DFT results

formula & case & functional & remark & result \\
\hline
aqueous cleavage of the Si-H bond of Si-H on the dimer of a nine-atom cage cut from Si(100) and capped with H (a cluster model of silicon) by F⁻ & 3 further explicit waters, etchant at 1 mol/L, associative path & ωB97M-V/SMD//B3LYP-D4 & this method missed its lab check & electronic energy of the reactant complex relative to the separated reactants -23.8 kJ/mol; electronic energy of the first transition state relative to the separated reactants (Si-O forms and 2 H transfers) 47.8 kJ/mol; electronic energy of the first intermediate relative to the separated reactants (adduct) 31.7 kJ/mol; electronic energy of the second transition state relative to the separated reactants (Si-F forms, Si-O breaks and 3 H transfers) 82.6 kJ/mol; electronic energy of the second intermediate relative to the separated reactants (adduct) -12.8 kJ/mol; electronic energy of the third transition state relative to the separated reactants (Si-H breaks and H transfer) 90.3 kJ/mol \\
aqueous oxidation of the Si-Si bond of Si(GeH3)2(OH)-SiH3 (a cluster model of SiGe) by peracetic acid & 3 further explicit waters, etchant at 1 mol/L, multistep oxidation & ωB97M-V/SMD//B3LYP-D4 & this method missed its lab check & electronic energy of the reactant complex relative to the separated reactants -40.1 kJ/mol; electronic energy of the first transition state relative to the separated reactants (Si-O forms and 2 H transfers) 19.3 kJ/mol; electronic energy of the intermediate relative to the separated reactants (adduct) 13.3 kJ/mol; electronic energy of the second transition state relative to the separated reactants (Si-O forms, Si-Si breaks and O-O breaks) 28.4 kJ/mol; electronic energy of the product complex relative to the separated reactants -569.4 kJ/mol \\
aqueous oxidation of the Si-H bond of Si(SiH3)(PH2)(OH)-H (a cluster model of silicon with phosphorus) by HO2⁻ & 3 further explicit waters, etchant at 1 mol/L, multistep oxidation & ωB97M-V/SMD//B3LYP-D4 & this method missed its lab check & electronic energy of the reactant complex relative to the separated reactants -67.5 kJ/mol; electronic energy of the first transition state relative to the separated reactants (Si-O forms) -49.0 kJ/mol; electronic energy of the intermediate relative to the separated reactants (adduct) -70.5 kJ/mol; electronic energy of the product complex relative to the separated reactants -511.0 kJ/mol \\
cleavage of the Si–Ge bond by HF in water for the Si(OH)$_3$-GeH$_3$ cluster model of SiGe & 3 further explicit waters, etchant at 1 mol/L, associative path & ωB97M-V/SMD//B3LYP-D4 & this method missed its lab check & electronic energy of the reactant complex relative to the separated reactants -34.1 kJ/mol; electronic energy of the first transition state relative to the separated reactants (Si-F forms and 2 H transfers) -5.8 kJ/mol; electronic energy of the first intermediate relative to the separated reactants (adduct) -31.5 kJ/mol; electronic energy of the second transition state relative to the separated reactants (Si-Ge breaks) -0.4 kJ/mol; electronic energy of the second intermediate relative to the separated reactants (with the bond broken and a new group on the center) -20.1 kJ/mol; electronic energy of the third transition state relative to the separated reactants (H transfer) -19.0 kJ/mol \\
hydrolytic cleavage of the gallium–arsenic bond of the GaAs model compound Ga(OH)$_2$(H$_2$O)-AsH$_2$ by H$_3$O⁺ in aqueous acid & 4 further explicit waters, etchant at 1 mol/L, hydrolysis & ωB97M-V/SMD//B3LYP-D4 & this method missed its lab check; includes the metal's uptake of water; the metal may hold too few waters & electronic energy of the reactant complex relative to the separated reactants -95.9 kJ/mol; electronic energy of the first transition state relative to the separated reactants (3 H transfers) -7.9 kJ/mol; electronic energy of the intermediate relative to the separated reactants (with the bond whole and no new group other than water on the metal) -67.8 kJ/mol; electronic energy of the product complex relative to the separated reactants -67.3 kJ/mol \\
Ge-H oxidation of GeH(GeH$_3$)$_2$-H (Ge cluster model) by H$_2$SO$_5$(aq) & 3 further explicit waters, etchant at 1 mol/L, its parts already together, one-step oxidation & ωB97M-V/SMD//B3LYP-D4 & this method missed its lab check & electronic energy of the reactant complex relative to the separated reactants -20.2 kJ/mol; electronic energy of the product complex relative to the separated reactants -428.9 kJ/mol \\
aqueous cleavage of the Si-Si bond of Si(OH)-Si at a corner of a ten-atom cage cut from silicon and capped with H, as on a (111) face (a cluster model of silicon) by HF & 3 further explicit waters, etchant at 1 mol/L, associative path & ωB97M-V/SMD//B3LYP-D4 & this method missed its lab check & electronic energy of the reactant complex relative to the separated reactants -33.2 kJ/mol; electronic energy of the first transition state relative to the separated reactants (Si-F forms and 2 H transfers) 4.9 kJ/mol; electronic energy of the first intermediate relative to the separated reactants (adduct) -0.5 kJ/mol; electronic energy of the second intermediate relative to the separated reactants (with the bond broken and a new group on the center) 35.0 kJ/mol; electronic energy of the third transition state relative to the separated reactants (2 H transfers) 42.6 kJ/mol; electronic energy of the product complex relative to the separated reactants -117.8 kJ/mol \\
the aqueous cleavage of the Ge-Sn bond of GeF3-SnH3 (a cluster model of GeSn) by OH⁻ & 3 further explicit waters, etchant at 1 mol/L, associative path & ωB97M-V/SMD//B3LYP-D4 & this method missed its lab check & electronic energy of the reactant complex relative to the separated reactants -27.0 kJ/mol; electronic energy of the first intermediate relative to the separated reactants (adduct) -127.9 kJ/mol; electronic energy of the second transition state relative to the separated reactants (Ge-O forms and Ge-Sn breaks) -23.8 kJ/mol; electronic energy of the second intermediate relative to the separated reactants (with the bond broken and a new group on the center) -35.0 kJ/mol; electronic energy of the third transition state relative to the separated reactants (H transfer) -24.7 kJ/mol; electronic energy of the third intermediate relative to the separated reactants (with the bond broken and a new group on the center) -32.3 kJ/mol \\
the aqueous cleavage of the B-O bond of [BF3-OH]⁻ by HF with H3O⁺ & 3 further explicit waters, etchant at 1 mol/L, its parts already together, direct path with no adduct & ωB97M-V/SMD//B3LYP-D4 & this method missed its lab check & electronic energy of the reactant complex relative to the separated reactants -58.9 kJ/mol; electronic energy of the transition state relative to the separated reactants (B-F forms, B-O breaks and H transfer) 33.4 kJ/mol; electronic energy of the product complex relative to the separated reactants -86.2 kJ/mol \\
aqueous cleavage of the Si-O bond of Si(OSi(OH)3)2F-OSi(OH)3 (a cluster model of SiO2) by water & 3 further explicit waters, in pure water, associative path & ωB97M-V/SMD//B3LYP-D4 & this method missed its lab check & electronic energy of the reactant complex relative to the separated reactants -66.0 kJ/mol; electronic energy of the first transition state relative to the separated reactants (Si-O forms) -15.0 kJ/mol; electronic energy of the first intermediate relative to the separated reactants (adduct) -19.6 kJ/mol; electronic energy of the second transition state relative to the separated reactants (H transfer) -4.9 kJ/mol; electronic energy of the second intermediate relative to the separated reactants (adduct) -14.7 kJ/mol; electronic energy of the third transition state relative to the separated reactants (H transfer) -6.6 kJ/mol \\
aqueous cleavage of the Si-N bond of SiCl(OH)2-NHSiH3 (a cluster model of nitride with leftover Cl) by OH⁻ & 3 further explicit waters, etchant at 1 mol/L, associative path & ωB97M-V/SMD//B3LYP-D4 & this method missed its lab check & electronic energy of the reactant complex relative to the separated reactants -98.7 kJ/mol; electronic energy of the first transition state relative to the separated reactants (Si-O forms and H transfer) -37.8 kJ/mol; electronic energy of the intermediate relative to the separated reactants (adduct) -107.8 kJ/mol; electronic energy of the second transition state relative to the separated reactants (Si-N breaks and 2 H transfers) -29.8 kJ/mol; electronic energy of the product complex relative to the separated reactants -123.8 kJ/mol \\
aqueous cleavage of the Si-N bond of Si(OPO(OH)2)(OH)2-NHSiH3 (a cluster model of nitride in phosphoric acid) by HF2⁻ & 3 further explicit waters, etchant at 1 mol/L, associative path & ωB97M-V/SMD//B3LYP-D4 & this method missed its lab check & electronic energy of the reactant complex relative to the separated reactants -92.6 kJ/mol; electronic energy of the first transition state relative to the separated reactants (Si-F forms and H transfer) -68.0 kJ/mol; electronic energy of the first intermediate relative to the separated reactants (adduct) -108.9 kJ/mol; electronic energy of the second transition state relative to the separated reactants (3 H transfers) -78.1 kJ/mol; electronic energy of the second intermediate relative to the separated reactants (adduct) -127.3 kJ/mol; electronic energy of the third transition state relative to the separated reactants (Si-N breaks) -107.4 kJ/mol \\
Ge–Si bond breaking mediated by two HF in the SiGe model compound GeH$_2$(SiH$_3$)-SiH$_3$ in water & 3 further explicit waters, etchant at 1 mol/L, its parts already together, direct path with no adduct & ωB97M-V/SMD//B3LYP-D4 & this method missed its lab check & electronic energy of the reactant complex relative to the separated reactants -21.2 kJ/mol; electronic energy of the transition state relative to the separated reactants (Ge-F forms, Ge-Si breaks and 4 H transfers) 133.5 kJ/mol; electronic energy of the product complex relative to the separated reactants -22.8 kJ/mol \\
the aqueous cleavage of the Si-N bond of Si(NH2)2F-NHSiH3 (a cluster model of silicon nitride) by H3PO4 & 3 further explicit waters, etchant at 1 mol/L, associative path & ωB97M-V/SMD//B3LYP-D4 & this method missed its lab check & electronic energy of the reactant complex relative to the separated reactants -61.1 kJ/mol; electronic energy of the first transition state relative to the separated reactants (Si-O forms) -53.8 kJ/mol; electronic energy of the first intermediate relative to the separated reactants (adduct) -110.5 kJ/mol; electronic energy of the second transition state relative to the separated reactants (2 H transfers) -79.5 kJ/mol; electronic energy of the second intermediate relative to the separated reactants (adduct) -144.3 kJ/mol; electronic energy of the third transition state relative to the separated reactants (Si-O forms) -125.7 kJ/mol \\
aqueous-phase reaction of Si(OH)$_2$F-OH with HF and H$_3$O⁺ that breaks the Si–O bond & 3 further explicit waters, etchant at 1 mol/L, its parts already together, associative path & ωB97M-V/SMD//B3LYP-D4 & this method missed its lab check & electronic energy of the reactant complex relative to the separated reactants -42.8 kJ/mol; electronic energy of the first transition state relative to the separated reactants (Si-F forms and H transfer) -25.8 kJ/mol; electronic energy of the first intermediate relative to the separated reactants (adduct) -61.5 kJ/mol; electronic energy of the second transition state relative to the separated reactants (H transfer) -44.3 kJ/mol; electronic energy of the second intermediate relative to the separated reactants (adduct) -69.1 kJ/mol; electronic energy of the third transition state relative to the separated reactants (Si-O breaks) -48.0 kJ/mol \\
cleavage of the Si–Ge bond by aqueous OH⁻ in the Si(GeH$_3$)(OH)$_2$-GeH$_3$ cluster model of SiGe & 3 further explicit waters, etchant at 1 mol/L, associative path & ωB97M-V/SMD//B3LYP-D4 & this method missed its lab check & electronic energy of the reactant complex relative to the separated reactants -89.9 kJ/mol; electronic energy of the first transition state relative to the separated reactants (Si-O forms) -40.0 kJ/mol; electronic energy of the first intermediate relative to the separated reactants (adduct) -81.7 kJ/mol; electronic energy of the second transition state relative to the separated reactants (Si-Ge breaks) -79.2 kJ/mol; electronic energy of the second intermediate relative to the separated reactants (with the bond broken and a new group on the center) -113.3 kJ/mol; electronic energy of the third transition state relative to the separated reactants (H transfer) -87.3 kJ/mol \\
aqueous cleavage of the Si-O bond of Si(CH2SiH3)(OH)2-OSiH3 (a cluster model of a low-k film or a silane's monolayer) by H3PO4 & 3 further explicit waters, etchant at 1 mol/L, associative path & ωB97M-V/SMD//B3LYP-D4 & this method missed its lab check & electronic energy of the reactant complex relative to the separated reactants -50.8 kJ/mol; electronic energy of the first transition state relative to the separated reactants (Si-O forms) -12.0 kJ/mol; electronic energy of the first intermediate relative to the separated reactants (adduct) -14.2 kJ/mol; electronic energy of the second transition state relative to the separated reactants (H transfer) -4.9 kJ/mol; electronic energy of the second intermediate relative to the separated reactants (adduct) -14.3 kJ/mol; electronic energy of the third transition state relative to the separated reactants (Si-O breaks and 2 H transfers) 20.0 kJ/mol \\
Cl$_2$ oxidation of the Si–H bond of the Si model cluster SiH(SiH$_3$)$_2$–H in water & 3 further explicit waters, etchant at 1 mol/L, one-step oxidation & ωB97M-V/SMD//B3LYP-D4 & this method missed its lab check & electronic energy of the reactant complex relative to the separated reactants -23.4 kJ/mol; electronic energy of the transition state relative to the separated reactants (Si-O forms, H-Cl forms, Si-H breaks, Cl-Cl breaks and 2 H transfers) 0.9 kJ/mol; electronic energy of the product complex relative to the separated reactants -364.1 kJ/mol \\
wet-etch step in which aqueous F⁻ breaks the Si-Cl bond of Si(SiH$_3$)$_3$-Cl (a model cluster for silicon previously etched with a halogen) & 3 further explicit waters, etchant at 1 mol/L, associative path & ωB97M-V/SMD//B3LYP-D4 & this method missed its lab check & electronic energy of the reactant complex relative to the separated reactants -34.7 kJ/mol; electronic energy of the intermediate relative to the separated reactants (adduct) -93.3 kJ/mol; electronic energy of the product complex relative to the separated reactants -105.6 kJ/mol \\
aqueous H$_2$O$_2$ oxidation of the Ge–H bond in the SiGe model cluster GeH(SiH$_3$)F–H & 3 further explicit waters, etchant at 1 mol/L, multistep oxidation & ωB97M-V/SMD//B3LYP-D4 & this method missed its lab check & electronic energy of the reactant complex relative to the separated reactants -27.1 kJ/mol; electronic energy of the first transition state relative to the separated reactants (Ge-O forms and 2 H transfers) 15.4 kJ/mol; electronic energy of the intermediate relative to the separated reactants (adduct) 13.2 kJ/mol; electronic energy of the product complex relative to the separated reactants -417.1 kJ/mol \\
the aqueous cleavage of the Si-Ge bond of SiH2(GeH3)-GeH3 (a cluster model of SiGe) by NH3 & 3 further explicit waters, etchant at 1 mol/L, direct path with no adduct & ωB97M-V/SMD//B3LYP-D4 & this method missed its lab check & electronic energy of the reactant complex relative to the separated reactants -22.8 kJ/mol; electronic energy of the intermediate relative to the separated reactants (with the bond broken and a new group on the center) 48.8 kJ/mol; electronic energy of the second transition state relative to the separated reactants (H transfer) 83.3 kJ/mol; electronic energy of the product complex relative to the separated reactants -66.0 kJ/mol \\
Si–O bond cleavage in Si(OSiH$_3$)$_2$F-OSiH$_3$ (SiO$_2$ cluster model) by HF with HCl in aqueous solution & 3 further explicit waters, etchant at 1 mol/L, its parts already together, associative path & ωB97M-V/SMD//B3LYP-D4 & this method missed its lab check & electronic energy of the reactant complex relative to the separated reactants -49.0 kJ/mol; electronic energy of the first transition state relative to the separated reactants (Si-F forms and H transfer) -19.9 kJ/mol; electronic energy of the first intermediate relative to the separated reactants (adduct) -44.9 kJ/mol; electronic energy of the second transition state relative to the separated reactants (H transfer) -24.3 kJ/mol; electronic energy of the second intermediate relative to the separated reactants (adduct) -33.9 kJ/mol; electronic energy of the third transition state relative to the separated reactants (Si-O breaks) -31.7 kJ/mol \\
reaction of OH⁻(aq) with the low-k SiOCH model cluster SiF$_3$-CH$_3$ that cleaves the Si–C bond & 3 further explicit waters, etchant at 1 mol/L, associative path & ωB97M-V/SMD//B3LYP-D4 & this method missed its lab check & electronic energy of the reactant complex relative to the separated reactants -18.4 kJ/mol; electronic energy of the first transition state relative to the separated reactants (Si-O forms and H transfer) -16.1 kJ/mol; electronic energy of the intermediate relative to the separated reactants (adduct) -120.6 kJ/mol; electronic energy of the second transition state relative to the separated reactants (Si-O forms, Si-C breaks and H transfer) 23.3 kJ/mol; electronic energy of the product complex relative to the separated reactants -218.8 kJ/mol \\
the aqueous oxidation of the Ge-H bond of GeH(GeH3)(OH)-H (a cluster model of germanium) by H2O2 & 3 further explicit waters, etchant at 1 mol/L, one-step oxidation & ωB97M-V/SMD//B3LYP-D4 & this method missed its lab check & electronic energy of the reactant complex relative to the separated reactants -36.3 kJ/mol; electronic energy of the product complex relative to the separated reactants -424.3 kJ/mol \\